Computed values

Calculations on pyrochlore Lu2Ti2O7 (-0.5% axial strain in the [001] direction) with PET-OMAD-S+D3(BJ) (machine-learned potential) yield a V/N of 11 Å³ per atom.
Calculations on Cs2Cd2SPo2 (C2/m) (uniaxially strained by +3% along [001], zero transverse strain) with DFT-r2SCAN yield a theoretical lowest direct band-gap energy E_dir of 1.410 eV.
Calculations on V4AlSnC2 (P-6m2) with DFT-PBEsol yield a minimum optical phonon frequency ω_min at the Γ point (imaginary modes negative) of 92.17 cm⁻¹.
With DFT-r2SCAN, we obtain for KIrS2 (R-3m) a ΔEf of -0.6 eV per atom.
Calculations on Rb2NaInF6 (I4/m) ((110) in-plane biaxial strain of +1.2%) with DFT-PBEsol (remark: doubtful: the cell may not be fully relaxed) yield a minimum optical phonon frequency ω_min at the Γ point (imaginary modes negative) of 11.91 cm⁻¹.
Calculations on AlB3P4 (Cm) with M06-SX yield a theoretical band-gap energy of 1.2 eV.
As measured, unstrained Zn2SiO4 (willemite, R-3) has a band gap of 5.4 eV. Calculations on Zn2SiO4 (I-42m) (+1% uniaxial strain along [001], other dimensions held) with DFT (LDA) yield a theoretical band-gap energy of 3.0 eV.
In experiments on unstrained SrHfO3 (orthorhombic perovskite, Pnma), the density is 7.6 g/cm³. With DFT-r2SCAN, we obtain for tetragonal SrHfO3 ((110) in-plane biaxial strain of -1.5%) a lattice parameter a of 5.724 Å, a cell parameter along the c axis of 8.170 Å, a ρ of 7.797 g/cc, an average distance from each atom to its closest neighbor of 2.161 Å, a d_min(O–first shell) of 2.042 Å and a longest O bond length in the first coordination shell of 2.092 Å.
With DFT-HSE06, we obtain for A15 V3Ir (+1.5% axial strain in the [001] direction) a minimum optical phonon frequency ω_min at the Γ point (imaginary modes negative) of 145.4 cm⁻¹.
With SOGGA, we obtain for FeAs2O (Pmc21) (remark: doubtful: it includes the strain energy of another functional's geometry) a ΔEf of -0.2 eV per atom.
Calculations on BaSrMnWO6 (F-43m) with HSE12s yield a maximum local spin moment of 4.448 μ_B.
With DFT-r2SCAN, we obtain for Cd3SeTe2 (P-4m2) a minimum optical phonon frequency ω_min at the Γ point (imaginary modes negative) of 26.99 cm⁻¹, a lattice thermal conductivity (κxx + κyy + κzz)/3 at room temperature of 4.121 W/mK, a κL perpendicular to c at room temperature of 4.333 W/mK, a c-axis lattice thermal conductivity at room temperature of 3.696 W/mK and a mean phonon thermal conductivity κph at room temperature, excluding phonon-isotope scattering of 4.175 W/mK.
Calculations on AlGa3TeSe2S (Pm) with rev-vdW-DF2 yield a harmonic mean of the directional hole effective masses of 0.340 m0.
Calculations on Mg2Zn2S2SeTe (Pm) with PET-OMat-S (machine-learned potential) yield a polycrystalline shear wave velocity of 2.310 km s⁻¹ and a Debye temperature from elastic wave velocities of 264.1 K.
Calculations on BaSrCa2Si2 (Pmn2_1) with SevenNet-l3i5+D3(BJ) (machine-learned potential) yield a ΔEf of -0.5 eV per atom.
Calculations on FeO2 (P4_2nm) (+1.6% axial strain in the [100] direction) with DFT-PBEsol yield a Γ-point frequency of the computational cell's topmost phonon branch of 755.5 cm⁻¹, a maximum local spin moment of 1.381 μ_B, a strain energy of 0.650 meV per atom and a uniaxial stress σ (positive in tension) of 1.579 GPa.
Calculations on NbCo2B2 (Fmmm) with optB86b-vdW yield a density of states within about 0.4 eV of the Fermi energy of 0.652 states/eV per atom.
With DFT-PBEsol, we obtain for Zr6Cr3Ir2Pd (Cmmm) a K0 of 167 GPa.
With PBEsol+SOC, we obtain for La3ZnCd2 (P4/mmm) a theoretical band-gap energy of 0.0 eV.
Calculations on Cr4N (Cmmm) (external pressure of 2.5 GPa) with mBEEF yield a density of states within about 0.2 eV of the Fermi energy of 1.112 states/eV per atom.
With DFT (LDA), we obtain for Au6Bi3Te2Se (Cm) a V/N of 23 Å³ per atom.
Calculations on ordered Mo0.5W0.5Ge2 (Cmmm) (external pressure of 6 GPa) with DFT-HSE06 (remark: without LO-TO splitting) yield a highest-frequency Γ mode without LO–TO splitting of 291 cm⁻¹.
In experiments on CaAl2Si2O8 (Ca-feldspar, P-1), the shear modulus is 38 GPa and the Young's modulus is 99 GPa. With PET-OMAD-S (machine-learned potential), we obtain for CaAl2Si2O8 (P-3) a GH of 48.28 GPa, a Hill-averaged Young's modulus of 124.5 GPa, an elastic constant C11 of 184.4 GPa, an elastic constant C12 of 82.89 GPa, an elastic constant C13 of 45.17 GPa and an elastic constant C33 of 177.8 GPa.
Calculations on RhPt (R-3m) with DFT-PBEsol yield a ρλ figure of merit for basal-plane transport of 3.506 10⁻¹⁶ Ω m² and a ρλ along the c-axis of 3.368 10⁻¹⁶ Ω m².